Calculated properties

- ScSnGeSbSe5 (P3m1): PET-OMat-S (machine-learned potential) (remark: doubtful: it includes the strain energy of another functional's geometry) energy of mixing from ScGe2SbSe5 and ScSn2SbSe5 in the P3m1 structure 2.140 meV/atom